When tetragonal Zr2TaSi2 [P4/mbm, tetragonal] is calculated with r²SCAN, the formation energy is -0.88 eV/atom. When rhombohedral BaMgS2O8 [R-3, rhombohedral] is calculated with MACE-MPA-0 (machine-learned potential), the formation energy is -2.26 eV/atom. We ran r²SCAN on triclinic Hf5ZrB3N2 [P1, triclinic] and found that its formation energy is -1.12 eV/atom. We ran vdW-DF2 on Rh2Pt4In5Sn3 [Pm] (remark: doubtful: it includes the strain energy of another functional's geometry) and found that its formation energy is -0.23 eV/atom. We ran HSE on trigonal SrAlSiH [P3m1, trigonal] and found that its formation energy is -0.49 eV/atom. We ran r²SCAN+D3(BJ)-ATM+SOC on cubic Mg6In2N [Fm-3m, cubic] and found that its formation energy is -0.33 eV/atom. We ran GGA-PBEsol on orthorhombic Ga2SiO5 [Cmcm, orthorhombic] and found that its formation energy is -2.19 eV/atom. When a freestanding sheet of rhombohedral GeBi2S4 [R-3m, rhombohedral] (1L nanosheet) is calculated with rVV10, the formation energy is -0.41 eV/atom. When hexagonal CsS [P-62m, hexagonal] is calculated with PET-OMAD-S (machine-learned potential), the formation energy is -1.00 eV/atom. We ran SCAN+rVV10 on orthorhombic LaPt3Al2 [Cmcm, orthorhombic] (remark: doubtful: it includes the strain energy of another functional's geometry) and found that its formation energy is -1.29 eV/atom. We ran OFR2 on La6In2GaGe [F222] (remark: doubtful: it includes the strain energy of another functional's geometry) and found that its formation energy is -0.59 eV/atom. We ran BEEF-vdW on rhombohedral Ta2Nb4MoC7 [R-3m, rhombohedral] (remark: doubtful: it includes the strain energy of another functional's geometry) and found that its formation energy is -0.50 eV/atom. We ran GGA-PBEsol on hexagonal YSeF [P6_3/mmc, hexagonal] and found that its formation energy is -2.86 eV/atom. When monoclinic Ca3Ir2Ge4 [C2/m, monoclinic] is calculated with vdW-DF3-opt2 (remark: doubtful: it includes the strain energy of another functional's geometry), the formation energy is -0.68 eV/atom. We ran GGA-PBEsol on rhombohedral Sc2SbTe [R3m, rhombohedral] and found that its formation energy is -1.07 eV/atom. We ran r²SCAN on Ti5Mn4Cu [P4/mmm] (remark: doubtful) and found that its formation energy is -0.14 eV/atom.